At the r2SCAN+rVV10 level, a metal-ferroelectric-metal stack of (001)-oriented P4mm KNbO3 and Ir(001) electrodes at zero bias (17 cation planes thick, ending in NbO2, fcc Ir strained to fit the film, abrupt single-domain model, at the interface that the polarization points away from) (remark: not checked against measurements) shows a N_contacts/A for O(film)–Ir(electrode) of 12.7 per nm², a minimum O(film)–Ir(electrode) interatomic distance d_min of 2.08 angstrom, an average O–Ir contact length (O in the film, Ir in the electrode) of 2.08 angstrom, a N_contacts/A for Nb(film)–Ir(electrode) of 25.4 per nm², a minimum Nb(film)–Ir(electrode) interatomic distance d_min of 2.87 angstrom and an average Nb–Ir contact length (Nb in the film, Ir in the electrode) of 2.87 angstrom.